{"compound": "titanium", "space_group": "P6_3/mmc", "system": "Zn diffusing interstitially", "method": "optB86b-vdW on r²SCAN geometries", "remark": "the same calculation in r2SCAN missed its lab check", "E_saddle,max − E_sub [eV]": 2.69}
{"compound": "W", "space_group": "Pm-3n", "system": "Rh migration by the interstitial mechanism", "method": "r2SCAN", "remark": "this method missed its lab check", "E_saddle,max − E_sub [eV]": 7.27}